dissociation of adsorbed CH3C(C)N into adsorbed CH3CC and N on Co(0001); rev-vdW-DF2 (remark: this method missed its lab check); Ea from the adsorbed reactant 0.92 eV
reaction SiH* → H* + Si* on Si-terminated Mo3Si(110); RPBE//rev-vdW-DF2; Ea from the adsorbed reactant 0.37 eV
chlorine loss from adsorbed SiHCl3 (SiHCl3* → SiHCl2* + Cl*) on the Mo/Si-terminated (110) slab of tetragonal MoSi2; RPBE//rev-vdW-DF2; Ea from the adsorbed reactant 0.20 eV; apparent activation barrier, referenced to the gas-phase reactant -0.48 eV
the reaction Al(CH2CHCH2)(N(CH3)2)* → Al(CH2CHCH2)* + N(CH3)2* on Al/Ir-terminated IrAl(110); rev-vdW-DF2 (remark: this method missed its lab check); Ea from the adsorbed reactant 1.10 eV
the reaction SiCl2N(CH3)2* → SiClN(CH3)2* + Cl* on Co/Si-terminated CoSi(100); rev-vdW-DF2 (remark: this method missed its lab check); Ea from the adsorbed reactant 0.61 eV
reaction Al(N(CH3)2)3Br* → Al(N(CH3)2)2Br* + N(CH3)2* on Al-terminated γ-TiAl(110); optB88-vdW//rev-vdW-DF2 (remark: the same calculation in rev-vdW-DF2 missed its lab check); Ea from the adsorbed reactant 0.63 eV
the reaction cyclo[CH2CH2CH2CHCHCH]* → chd* + H* on Ru(10-15), chd: 1,3-cyclohexadiene; RPBE//rev-vdW-DF2; Ea from the adsorbed reactant 0.30 eV
elementary step MoO2(NH3)* → MoO2* + NH3* on the Mo/N termination of β-Mo2N(001); optB88-vdW//rev-vdW-DF2 (remark: the same calculation in rev-vdW-DF2 missed its lab check); Ea from the adsorbed reactant 0.64 eV
reaction AlH3(N(CH3)3)* → AlH2(N(CH3)3)* + H* on Al/Ni-terminated NiAl(110) precovered with 1.2 acac per nm², 1.64 nm² cell, acac: acetylacetonate; optB88-vdW//rev-vdW-DF2 (remark: the same calculation in rev-vdW-DF2 missed its lab check on clean surfaces' barriers); Ea from the adsorbed reactant 0.12 eV; apparent activation barrier, referenced to the gas-phase reactant -1.73 eV
splitting of chemisorbed SiFI3 into adsorbed SiI3 and a fluorine adatom on Si-terminated NiSi2(111); RPBE//rev-vdW-DF2 (remark: the path may rise further; only an estimate, as no saddle converged; the reactant is unbound in this method, so this means little); Ea from the adsorbed reactant 0.45 eV
elementary step CH2OH* → CHOH* + H* at the N/Ti-terminated (100) surface of TiN; rev-vdW-DF2 (remark: this method missed its lab check); Ea from the adsorbed reactant 1.60 eV
splitting of an adsorbed O2 molecule into 2 O adatoms on Rh(211); RPBE//rev-vdW-DF2 (remark: it probably has a faster way to split); Ea from the adsorbed reactant 0.22 eV; apparent activation barrier, referenced to the gas-phase reactant -1.42 eV
Ti(CH3)Cl(ads) → TiCl(ads) + CH3(ads) on Al3Ti(110) with Al termination; r2SCAN+rVV10//rev-vdW-DF2 (remark: the same calculation in rev-vdW-DF2 missed its lab check); Ea from the adsorbed reactant 0.80 eV
Ru(PF3)* dissociation to Ru* + PF3* over Al-terminated RuAl(100); RPBE//rev-vdW-DF2; Ea from the adsorbed reactant 1.55 eV
reaction Mo((CH3)3CN)2Cl2* → Mo((CH3)3CN)Cl2* + (CH3)3CN* on Mo(110); optB88-vdW//rev-vdW-DF2 (remark: the same calculation in rev-vdW-DF2 missed its lab check; the barrier may be far too high, as the path may not begin at the reactant's lowest pose; it probably has a faster way to split; further bonds break past the saddle); Ea from the adsorbed reactant 0.45 eV; apparent activation barrier, referenced to the gas-phase reactant -5.09 eV
decomposition of adsorbed BHN(C(CH3)(NCH3))(CH3) to adsorbed BN(C(CH3)(NCH3))(CH3) and adsorbed H over Ir(111); RPBE//rev-vdW-DF2; Ea from the adsorbed reactant 0.00 eV
the reaction CH2NH2* → CH2NH* + H* on Sc/Si-terminated ScSi(010) (axes c < a < b); rev-vdW-DF2 (remark: this method missed its lab check); Ea from the adsorbed reactant 1.01 eV
the reaction Ni(CH2CHCH2)(Cp)* → Ni(CH2CHCH)(Cp)* + H* on Ni/Si-terminated NiSi(111) precovered with 2.6 Si per nm², 1.16 nm² cell; optB88-vdW//rev-vdW-DF2 (remark: the same calculation in rev-vdW-DF2 missed its lab check on clean surfaces' barriers); Ea from the adsorbed reactant 1.03 eV; apparent activation barrier, referenced to the gas-phase reactant -0.77 eV
elementary step CHC* → C2* + H* at the Al/Rh-terminated (110) surface of RhAl; RPBE//rev-vdW-DF2; Ea from the adsorbed reactant 1.27 eV
the reaction W(CH3C(CH2)(CH3)N)((CH3)3CN)(N(CH3)2)2* → W((CH3)3CN)(N(CH3)2)2* + CH3C(CH2)(CH3)N* on Si-terminated tetragonal WSi2(112); optB88-vdW//rev-vdW-DF2 (remark: the same calculation in rev-vdW-DF2 missed its lab check); Ea from the adsorbed reactant 1.51 eV
dissociation of adsorbed CH3O into adsorbed HCHO and H on Ni(111); optB88-vdW//rev-vdW-DF2 (remark: the same calculation in rev-vdW-DF2 missed its lab check); Ea from the adsorbed reactant 0.97 eV
dissociation of adsorbed CH3CHNCH3 into adsorbed CH3CNCH3 and H on Cu(111); RPBE//rev-vdW-DF2 (remark: the reactant is unbound in this method, so this means little); Ea from the adsorbed reactant 1.16 eV
the reaction SiI2OC(CH3)(CHC(CH3)(O))* → acac* + SiI2* on Si-terminated CoSi2(111), acac: acetylacetonate; rev-vdW-DF2 (remark: this method missed its lab check); Ea from the adsorbed reactant 0.70 eV
splitting of chemisorbed TaH(CH3)3Cl into adsorbed Ta(CH3)3Cl and a hydrogen adatom on Al-terminated Al3Ta(110); optB88-vdW//rev-vdW-DF2 (remark: the same calculation in rev-vdW-DF2 missed its lab check); Ea from the adsorbed reactant 0.58 eV